r2SCAN ΔSCF gives a Ga atom (neighbours O at 1.83, 1.85 and 1.86 Å; H at 1.64 Å; nearest metal Zn at 2.83 Å; 1.64 Å from the defect) at an O vacancy holding two H (charge 0; as two H on metals; the missing O was bonded to 2 In, 1 Ga and 1 Zn; nearest metals Ga at 1.8 Å, In at 2.2 Å, In at 2.3 Å, Zn at 2.3 Å and In at 3.6 Å) in amorphous InGaZnO4 (cooled at 270 K/ps) (remark: not checked against measurements; a learned potential made the glass) a Ga 2p core-level binding energy shift relative to the Ga average in the defect-free film of 0.08 eV.

HSE06 ΔSCF on r2SCAN geometries gives a random atom in Ga₂O₃ in the amorphous state (defect-free) (remark: not checked against measurements; a learned potential made the glass) a mean Ga 2p core-level binding-energy shift over 8 sites (relative to the Ga mean in the defect-free film) of 0.06 eV, a minimum ΔEB(Ga 2p) over 8 sites, referenced to the mean for Ga in the defect-free film of -0.20 eV, a XPS binding-energy shift of Ga 2p from the gallium average in the defect-free film (highest value among 8 sites) of 0.28 eV, a Ga 2p ΔBE spread (1σ over 8 sites) of 0.17 eV, a mean Ga 2p core-level binding-energy shift over the 4 sites bonded to 4 O (relative to the Ga mean in the defect-free film) of 0.18 eV and a mean Ga 2p core-level binding-energy shift over the 3 sites bonded to 5 O (relative to the Ga mean in the defect-free film) of -0.05 eV.